First-principles data

Within PBEsol, a slab model of the (101) surface of SrRuGa (~8 Å thick, indexed on the ordered crystal's axes) is found to have a calculated VBM–CBM gap of 0.00 eV.